Calculated properties

formula, symmetry, case, functional, result
Na2AuCoO4, Pm, at 2 GPa, GGA-PBEsol, longest distance from Au to its first shell of neighbours 1.984 Å; change in volume -5.587 %
triclinic SnAu₂H₈, P1̄, -, r²SCAN+D3(BJ), longest distance from Au to its first shell of neighbours 2.009 Å